First-principles data

| crystal | case | theory | remark | σ$_{surf}$ along the 7.55 Å cell vector (tension-positive convention) [N/m] | surface stress f$_{⊥}$ (perpendicular to the 7.55 Å cell edge, positive for tension) [N/m] | magnitude of the surface stress f$_{xy}$ (x along the 7.55 Å cell edge) [N/m] |
|---|---|---|---|---|---|---|
| a free-standing (100) film of 8 cation layers cut from anatase (I41/amd) TiO2 | 2×1 cell, with 4 × (O replaced by NH) on each face per 72 Å² cell | r2SCAN+rVV10 | not checked against measurements | 1.85 | 1.25 | 0.00 |